{"compound": "CaInLaZn3", "space_group": "P3m1", "method": "HSE06", "B_0 [GPa]": 43}